Simulation summary

crystal & space group & method & result \\
\hline
Ta$_3$Re$_3$BeSi$_2$ & P$\bar{6}$2m & r2SCAN & bulk modulus 278 GPa \\
Li2Cu4AlSi & P4/mmm & r2SCAN & net magnetic moment 0.00 μB/atom \\